DFT-r2SCAN run on Zn2Ge3O8(110) slab [P4_332, no. 212], terminated by half a layer of Ge4O4, with 2 O beneath finished: surface energy = 1.2 J m-2
DFT-r2SCAN run on α-PbO2-type GeO2(001) slab, O-terminated, with Ge beneath finished: surface energy = 1.5 J m-2
DFT-r2SCAN run on BaCuP2O7 [P-1], (001) surface, ending in CuPO3 over O finished: surface energy = 0.8 J m-2
DFT-r2SCAN run on Ag4La3Si2(31-3) slab [C2/m, no. 12], Ag4La3Si2-terminated, with Ag4La3Si2 beneath finished: surface energy = 1.1 J m-2